First-principles data

Within r2SCAN+rVV10, W4Se5Te3 (space group P3m1) (-0.5% uniaxial strain along [1-100]) is found to have a hole effective mass m_h* harmonically averaged over directions of 0.982 m_e. Within DFT (r2SCAN), Sr3SeTe2 (space group #187) (using the Ca3SeTe2 cell parameters) is found to have a hole effective mass m_h* harmonically averaged over directions of 0.508 m_e. ordered Hf0.25Ti0.75O2 (space group #21) (external pressure of 16 GPa) was studied in RPBE (remark: doubtful), where its hole effective mass m_h* harmonically averaged over directions equals 2.049 m_e. CsBaBr3 (space group Pnma) (on the lattice of CsPbBr3) was studied in DFT (r2SCAN), where its hole effective mass m_h* harmonically averaged over directions equals 2.578 m_e. Within DFT (PBEsol), ScInSi2O7 (space group #5) (+2.25% [010]/[001] shear strain) is found to have a hole effective mass m_h* harmonically averaged over directions of 2.198 m_e, a strain energy of 1.579 meV atom⁻¹ and a shearing stress (τ) of 1.893 GPa. Within optB88-vdW, MgSnO2 (space group #6) is found to have a hole effective mass m_h* harmonically averaged over directions of 2.018 m_e. A sheet of Ge2SeTe was studied in r2SCAN+rVV10, where its hole effective mass m_h* harmonically averaged over directions equals 0.141 m_e. α-silicon nitride (space group #159) (+2.4% (10-10) biaxial strain) was studied in DFT (PBE) (remark: doubtful), where its hole effective mass m_h* harmonically averaged over directions equals 1.481 m_e. Within DFT (r2SCAN), In2GaAlO6 (space group #8) (-1% (001) biaxial strain) is found to have a hole effective mass m_h* harmonically averaged over directions of 2.271 m_e, a strain energy of 2.043 meV atom⁻¹ and an average in-plane stress (tensile positive) of -2.553 GPa. Hf2TiO6 (space group P-3m1) was studied in DFT (PBE), where its hole effective mass m_h* harmonically averaged over directions equals 0.728 m_e. Within LDA (VWN), a free-standing 2D crystal of copper(I) chloride (CuCl) (remark: doubtful) is found to have a hole effective mass m_h* harmonically averaged over directions of 2.868 m_e. SnGeSi2O8 (space group #44) was studied in DFT (PBE), where its hole effective mass m_h* harmonically averaged over directions equals 1.346 m_e. Within DFT (PBE), a sheet of AlN is found to have a hole effective mass m_h* harmonically averaged over directions of 1.502 m_e. Within DFT (PBE), magnesium germanium nitride (MgGeN2) (space group #14) (+2% (010) biaxial strain) (remark: doubtful) is found to have a hole effective mass m_h* harmonically averaged over directions of 0.940 m_e. CsPbFBr2 (space group #123) (under uniaxial strain of -2.25% in the [110] direction) was studied in GLLB-SC, where its hole effective mass m_h* harmonically averaged over directions equals 0.217 m_e. 19H-SiC (space group P3m1) (+1.5% biaxial strain in the (11-20) plane) was studied in DFT (r2SCAN), where its hole effective mass m_h* harmonically averaged over directions equals 0.697 m_e, its strain energy equals 8.102 meV atom⁻¹ and its average in-plane stress (tensile positive) equals 8.300 GPa. As measured, unstrained SiC (α, hexagonal, P63mc) has a hole mass of 1 m_e. Pb3SnTi2O9 (space group #35) was studied in PBE+U, where its hole effective mass m_h* harmonically averaged over directions equals 0.616 m_e. HfSnO4 (space group I41/a) (at 12 GPa) was studied in MS2, where its hole effective mass m_h* harmonically averaged over directions equals 1.737 m_e. CaLuScTe2Se2 (space group #10) was studied in optB88-vdW, where its hole effective mass m_h* harmonically averaged over directions equals 0.276 m_e. SiMoN2H4 (space group #38) was studied in DFT-LDA, where its hole effective mass m_h* harmonically averaged over directions equals 0.870 m_e. Within DFT (PBE), LiPC2O6 (space group #155) (remark: doubtful) is found to have a hole effective mass m_h* harmonically averaged over directions of 3.364 m_e. W3MoS4Se4 (space group Pm) was studied in DFT (PBE), where its hole effective mass m_h* harmonically averaged over directions equals 0.779 m_e. Within PBE+D3(BJ), In6TeSSe4 (space group Cm) is found to have a hole effective mass m_h* harmonically averaged over directions of 0.259 m_e. Al2AsSb (space group P3m1) (-1% uniaxial strain along [1-100]) was studied in DFT-LDA, where its hole effective mass m_h* harmonically averaged over directions equals 0.250 m_e, its strain energy equals 0.760 meV atom⁻¹ and its σ_uniaxial (tensile > 0) equals -0.913 GPa. ordered Hf0.75Zr0.25O2 (space group #215) was studied in DFT (PBE) (remark: doubtful), where its hole effective mass m_h* harmonically averaged over directions equals 2.215 m_e. Sr3HfTi2O9 (space group #123) (under uniaxial strain of -2.4% in the [001] direction) was studied in r2SCAN+rVV10 (remark: doubtful), where its hole effective mass m_h* harmonically averaged over directions equals 1.239 m_e. zinc-blende GaN (space group F-43m) (+3% biaxial strain in the (110) plane, other dimensions held) was studied in rev-vdW-DF2, where its hole effective mass m_h* harmonically averaged over directions equals 0.245 m_e, its strain energy equals 26.59 meV atom⁻¹ and its average in-plane stress (tensile positive) equals 11.21 GPa. Experiment gives unstrained GaN (phase not stated) a hole mass of 0.6 m_e (4 K). HfGe2SiO8 (space group Pm) (on the lattice of HfTi2SiO8) was studied in vdW-DF2, where its hole effective mass m_h* harmonically averaged over directions equals 1.752 m_e. Within DFT (PBEsol), HfSn3O8 (space group #65) is found to have a hole effective mass m_h* harmonically averaged over directions of 1.002 m_e. Within LAK, BaSrHfTiO6 (space group #216) is found to have a hole effective mass m_h* harmonically averaged over directions of 1.258 m_e. monoclinic LaTaO4 (space group P21/c) was studied in DFT-LDA, where its hole effective mass m_h* harmonically averaged over directions equals 1.781 m_e. Within RPBE, emplectite (CuBiS2) (+3.6% (001) biaxial strain) is found to have a hole effective mass m_h* harmonically averaged over directions of 2.221 m_e, a strain energy of 10.42 meV atom⁻¹ and an average in-plane stress (tensile positive) of 1.824 GPa.